Task: estimate the rVV10 result for S at the Se position (S_Se) (site 2 of 3) in V2NiSe6 (C2/m, #12) (1/18 substitution).
Answer: electronic DOS in a window of about ±0.4 eV centered on the Fermi energy 0.388 states/eV per atom

Q: What does SCAN+rVV10 give for a slab cut parallel to the (100) plane of ScTe4 (~13 Å thick)?
A: The calculated minimum vertical band gap is 0.466 eV.

Task: estimate the HSE12 result for the (001) Ga6Mn5 surface (Immm, #71) (d_slab = 11.8 Å).
Answer: electronic DOS in a window of about ±0.2 eV centered on the Fermi energy 0.268 states/eV per atom, spin polarisation in the vicinity of the Fermi level -24.91 % and maximum site-projected spin moment 4.333 μ_B

Task: estimate the r²SCAN result for neutral interstitial H (H_i) in AlGaCuHf (Pmmm, #47) (32-site supercell).
Answer: electronic DOS in a window of about ±0.4 eV centered on the Fermi energy 0.299 states/eV per atom

Q: What does LDA give for Ir6WMn (P-6m2, #187) (remark: not the ground state)?
A: The electronic DOS in a window of about ±0.4 eV centered on the Fermi energy is 0.794 states/eV per atom, the spin polarisation in the vicinity of the Fermi level is 37.14 % and the maximum site-projected spin moment is 2.486 μ_B.

Task: estimate the SCAN+rVV10 result for Ag2Pt7 (P-31m, #162) (remark: doubtful: it includes the strain energy of another functional's geometry).
Answer: formation enthalpy 0.0 eV/atom

Q: What does r²SCAN give for ZnZr4O2 (P2_1/m, #11)?
A: The a-axis lattice constant is 3.476 Å, the b lattice parameter is 11.26 Å and the unit cell dimension c is 5.793 Å.

Task: estimate the HSE06 result for the neutral S self-interstitial (S_i) in Ni2CoRb2S4 (Fmmm, #69) (36-site supercell).
Answer: calculated widest gap in the density of states around E_F 2.147 eV, calculated electronic gap between occupied and empty levels 2.147 eV, M_tot per cell 4 μ_B and maximum site-projected spin moment 1.086 μ_B

Q: What does PET-MAD-S 1.6+D3(BJ) (machine-learned potential) give for Tl4HgS2 (P-1, #2)?
A: The isotropic shear modulus μ (Hill approximation) is 5.56 GPa, the Hill-averaged Young's modulus is 14.62 GPa, the VRH Poisson's ratio is 0.314, the polycrystalline longitudinal sound velocity is 1.606 km/s, the v_t (polycrystal) is 0.836 km/s and the Debye temperature from elastic wave velocities is 87.49 K.

Task: estimate the PBEsol result for a neutral H vacancy (VH) in ScNaCs2H6 (Fm-3m, #225) (40-atom cell, chemical potentials of the pure elements).
Answer: E_form 1.2 eV

Task: estimate the r²SCAN result for InZn3Pt4Mg4 (P-43m, #215).
Answer: formation enthalpy -0.6 eV/atom

Q: What does r2SCAN+rVV10 give for Y at the Ba position (YBa) in SnAu3Ba2Sb4 (C222, #21) (1/6 substitution)?
A: The electronic DOS in a window of about ±0.4 eV centered on the Fermi energy is 0.296 states/eV per atom.